Computed values

- NaSbTe2 (P63/mmc): HSE06 with spin-orbit coupling difference between the direct and fundamental band gaps (HSE06+SOC) 0.29 eV, Eg(HSE06) − Eg(HSE06+SOC) 0.12 eV
- Pt1 Se3 Sr4 (#221): HSE06 with spin-orbit coupling difference between the direct and fundamental band gaps (HSE06+SOC) 0.07 eV, Eg(HSE06) − Eg(HSE06+SOC) 0.40 eV
- Rb2O (P-3m1): HSE06 with spin-orbit coupling difference between the direct and fundamental band gaps (HSE06+SOC) 0.36 eV, Eg(HSE06) − Eg(HSE06+SOC) 0.00 eV
- Zr2N2ICl (Pmmn): HSE06 with spin-orbit coupling difference between the direct and fundamental band gaps (HSE06+SOC) 0.00 eV, Eg(HSE06) − Eg(HSE06+SOC) 0.13 eV